{"compound": "HfTiS4", "space_group": "P-3m1, trigonal", "method": "PBE+D3(BJ)", "lattice constant a [Å]": 3.494, "lattice constant c [Å]": 11.27}
{"compound": "HfZr2TiN4", "space_group": "P2/m, monoclinic", "system": "N-site Cl (next to 2 Hf, 1 Ti and 3 Zr), 1-in-16 replacement", "method": "optB88-vdW", "density of states within about 0.4 eV of the Fermi level [states/eV per atom]": 0.363}
{"compound": "SnGeBiSb3Te8", "space_group": "Pm, monoclinic", "method": "r²SCAN", "formation energy [eV per atom]": -0.01}
{"compound": "H-LaBO3", "space_group": "P21/m", "system": "(010) surface, 10.3 Å film", "method": "HSE06@PBE", "calculated smallest direct gap [eV]": 6.357}